Simulation summary

aqueous cleavage of the Zn-O bond of Zn(OH)(H2O)2-OGa(OH)2(H2O) (a cluster model of an oxide of In, Ga, Zn or Sn, such as IGZO or ITO) by HF with H3O⁺, route starting with metal binding of the new group, in 1 M pre-associated etchant with 3 extra explicit solvent waters; B3LYP-D4/C-PCM (remark: this method missed its lab check; the metal has fewer neighbors than in many solids, so may react far more easily than its film; the metal may hold too few waters; ωB97M-V's barriers on metals are below measured ones; forms with a further bridge, which can be much lower, were left out); Gibbs energy rise at 25 °C (between the two points that set ωB97M-V's barrier): 23.7 kJ/mol
breaking of the Si–N bond by aqueous HF in a Si(OSiH3)2(OH)-NHSiH3 cluster representing silicon oxynitride, plus 3 explicit H2O, etchant conc. 1 M, proceeding associatively; B3LYP-D4/C-PCM (remark: this method missed its lab check; ωB97M-V's Si-N barriers are far below those from measured etch rates); Gibbs energy rise at 25 °C (between the two points that set ωB97M-V's barrier): 61.4 kJ/mol